Computed values

crystal	space group	system	theory	angle of the motion from the c axis (for the defect's O) [degrees]
4H-SiC	P63mc, #186	oxygen–nitrogen defect pair (O_i–N_i), 4H polytype, charge +1, Cs symmetry, local vibrational mode: the 3rd highest of 5 found about its light atoms, shared by the defect's N and O	r2SCAN	9